Simulation summary

| compound | case | method | shortest bond from adsorbate F to surface Rh [Å] |
|---|---|---|---|
| atomic F adsorbed on bare Rh(111) | coverage 1.01 per nm² | RPBE | 2.28 |